DFT results

Within DFT-r2SCAN, niobium at the gallium position (Nb_Ga) in TlSe-type InGaTe2 (1 of 8 replaced) (remark: doubtful: the moment doesn't fit the electron count, so bands are partly filled on this k-mesh) is found to have a net spin moment of the cell of 1.877 μB and a largest spin moment on one atom of 1.393 μB.
Within DFT-PBEsol, neutral antisite manganese on the sodium sublattice (Mn_Na) (site 3 of 3) in tetragonal Na2MnSiSe4 in P-4 (32-atom simulation cell) (remark: doubtful: the moment doesn't fit the electron count, so bands are partly filled on this k-mesh) is found to have a net spin moment of the cell of 4.221 μB and a largest spin moment on one atom of 4.149 μB.
Within DFT-PBEsol, titanium at the scandium position (Ti_Sc) in trigonal ScAgSe2 in P-3m1 (1 of 9 replaced) (remark: doubtful: the moment doesn't fit the electron count, so bands are partly filled on this k-mesh) is found to have a net spin moment of the cell of 0.554 μB and a largest spin moment on one atom of 0.417 μB.
Within r2SCAN+rVV10, a neutral potassium vacancy defect (Vac_K) in triclinic K2B2S7 in P-1 (44-atom simulation cell) (remark: doubtful: the moment doesn't fit the electron count, so bands are partly filled on this k-mesh) is found to have a net spin moment of the cell of 0.849 μB and a largest spin moment on one atom of 0.048 μB.
A neutral Cr vacancy in Ca2CrTaO6 in C2/m (40-atom cell) was studied in DD-RSH-CAM (remark: not the ground state), where its net spin moment of the cell equals 6 μB and its largest spin moment on one atom equals 1.888 μB.
Phosphorus at the oxygen position (P_O) (4-fold site) in orthorhombic SrSnO3 in Imma (2.78% P substitution) was studied in DFT-PBEsol, where its net spin moment of the cell equals 1 μB and its largest spin moment on one atom equals 0.441 μB.
Arsenic at the sulfur position (As_S) in monoclinic SiSSe in C2/m (25% As substitution) was studied in optB86b-vdW, where its net spin moment of the cell equals 1 μB and its largest spin moment on one atom equals 0.332 μB.
Within DFT-PBEsol, niobium at the germanium position (Nb_Ge) in chalcopyrite ZnGeAs2 (1 of 10 replaced) is found to have a net spin moment of the cell of 1 μB and a largest spin moment on one atom of 0.541 μB.
A neutral Zn-on-Sn antisite (site 2 of 2) in Cd3ZnSn2O8 in Pm (28-atom cell) was studied in vdW-DF2, where its net spin moment of the cell equals 1.999 μB and its largest spin moment on one atom equals 0.247 μB.
Cobalt at the manganese position (Co_Mn) in monoclinic MnPS3 in C2/m (1 of 6 replaced) was studied in DFT (LDA), where its net spin moment of the cell equals 2.001 μB and its largest spin moment on one atom equals 4.069 μB.
Lead at the silver position (Pb_Ag) in tetragonal Ag4SSe in P4mm (1 of 16 replaced) was studied in r2SCAN+rVV10 (remark: doubtful: the moment doesn't fit the electron count, so bands are partly filled on this k-mesh), where its net spin moment of the cell equals 0.778 μB and its largest spin moment on one atom equals 0.143 μB.
Within DFT-r2SCAN, gallium at the copper position (Ga_Cu) in triclinic CuPbF6 in P-1 (1 of 4 replaced) is found to have a net spin moment of the cell of 2.074 μB and a largest spin moment on one atom of 0.755 μB.
Within TM, a neutral native rhodium interstitial (Rh_i) in trigonal KNiRhCl6 in P312 (27-atom simulation cell) (remark: doubtful) is found to have a net spin moment of the cell of 5 μB and a largest spin moment on one atom of 1.527 μB.
A neutral helium interstitial defect (He_i) in rhombohedral Sc6ReO12 in R-3 (38-atom simulation cell) was studied in DFT-r2SCAN, where its net spin moment of the cell equals 2 μB and its largest spin moment on one atom equals 0.531 μB.
Within DFT (LDA), bismuth at the antimony position (Bi_Sb) in cubic U3Pd3Sb4 in I-43d (1 of 16 replaced) is found to have a net spin moment of the cell of 24 μB and a largest spin moment on one atom of 1.919 μB.
Hydrogen at the oxygen position (H_O) (3-fold site) in rhombohedral Mg3V2O8 in R-3m (1 of 32 replaced) was studied in DFT-PBEsol, where its net spin moment of the cell equals 1 μB and its largest spin moment on one atom equals 0.696 μB.
Within SCAN+rVV10, chromium at the tin position (Cr_Sn) in tetragonal Sr2SnO4 in P42/ncm (1 of 4 replaced) is found to have a net spin moment of the cell of 2.004 μB and a largest spin moment on one atom of 1.931 μB.
Within TM, germanium at the boron position (Ge_B) (next to 1 F and 3 O) in trigonal BiB2O4F in P32 (1 of 6 replaced) is found to have a net spin moment of the cell of 1 μB and a largest spin moment on one atom of 0.268 μB.
Within DFT-r2SCAN, a neutral lithium interstitial defect (Li_i) in trigonal Cs2SrMnBr6 in P-3m1 (30-atom simulation cell) is found to have a net spin moment of the cell of 14 μB and a largest spin moment on one atom of 4.609 μB.
Within TASK, bismuth at the selenium position (Bi_Se) in a sheet of Sn2S3Se (1 of 6 replaced) is found to have a net spin moment of the cell of 1 μB and a largest spin moment on one atom of 0.336 μB.
Tin at the antimony position (Sn_Sb) (site 1 of 3) in trigonal In5GaP3Sb3 in P3m1 (1 of 9 replaced) was studied in DFT-r2SCAN (remark: doubtful: the moment doesn't fit the electron count, so bands are partly filled on this k-mesh), where its net spin moment of the cell equals 0.531 μB and its largest spin moment on one atom equals 0.072 μB.
Within DFT-PBEsol, bismuth at the tellurium position (Bi_Te) (next to 2 Cd and 2 Zn) in orthorhombic CdZn3STe3 in Pmm2 (1 of 12 replaced) (remark: doubtful: the moment doesn't fit the electron count, so bands are partly filled on this k-mesh) is found to have a net spin moment of the cell of 0.555 μB and a largest spin moment on one atom of 0.111 μB.
Within HISS, a neutral N vacancy (site 4 of 4) in Sn3Ge2SiN8 in R3m (56-atom cell) (remark: doubtful) is found to have a net spin moment of the cell of 1 μB.
Lead at the molybdenum position (Pb_Mo) in tetragonal BaMoO4 (1 of 4 replaced) was studied in DFT-PBEsol, where its net spin moment of the cell equals 2 μB and its largest spin moment on one atom equals 0.356 μB.